DFT results

compound & symmetry & functional & result \\
\hline
Li4Mg2GaAl & P-4m2, #115 & DFT-PBEsol & phonon-limited resistivity along the most conductive direction at room temperature 8.78 micro-ohm cm; electrical resistivity anisotropy ratio (max/min) 1.16; electrical resistivity of a square nanowire 8 nm wide at room temperature 22.8 micro-ohm cm; phonon-limited mass resistivity at room temperature 18.7 μΩ cm g/cm³ \\
MoReB & Fmmm, #69 & DFT-PBEsol & phonon-limited resistivity along the most conductive direction at room temperature 14.13 micro-ohm cm; electrical resistivity anisotropy ratio (max/min) 2.10; resistivity due to phonon scattering at 77 K, calculated with Ziman's formula 2.72 micro-ohm cm; relative temperature coefficient of the electron-phonon resistivity, d(ln ρ)/dT, at room temperature 0.39 % per K; Drude scattering time τ at room temperature 6.1 fs; plasma frequency (PBEsol) 6.14 eV \\